Computed values

| Compound | Case | Theory | Remark | Result |
|---|---|---|---|---|
| K-for-Cu substitution in amorphous Cu50Ta50 | avg. over sites | PBEsol on r2SCAN geometries | not checked against measurements; a learned potential made the glass; some hops differ from the host atom's; only 2 sites gave a value; sites were chosen for an easy hop of the host's atom | binding energy to a neighbouring Cu vacancy (positive if they attract) 0.82 eV |
| P-for-Cu substitution in amorphous Cu50Zr50 | avg. over sites | RPBE on r2SCAN geometries | not checked against measurements; a learned potential made the glass; only 1 site gave a value; sites were chosen for an easy hop of the host's atom | binding energy to a neighbouring Cu vacancy (positive if they attract) -0.05 eV; barrier to hop into a neighbouring Cu vacancy 0.41 eV |